Dichlorobis(cyclopentadienyl)hafnium adsorbed on a full inhibitor layer of (dimethylamino)trimethylsilane (bound by SiMe3(NMe2) + H* → SiC3H9* + C2H7N; 2.8 per nm²), less one molecule per cell, on non-crystalline SiO<sub>2</sub> with 4.1 surface OH groups per square nanometer (1.45 nm² cell) was studied in rev-vdW-DF2//r2SCAN+rVV10 (remark: not checked against measurements; one patch of a glass that a learned potential made; the slab has a lower form), where its molecular adsorption energy, E(surface + molecule) − E(surface) − E(molecule) equals -0.76 eV.
Mo(CO)6 adsorbed on a full inhibitor layer of 1,2,4-triazole (bound by triazole → C2H3N3*; 2.7 per nm²), less one molecule per cell, on bare tungsten(110) (1.48 nm² cell) was studied in rev-vdW-DF2//r2SCAN+rVV10 (remark: not checked against measurements), where its molecular adsorption energy, E(surface + molecule) − E(surface) − E(molecule) equals -4.53 eV.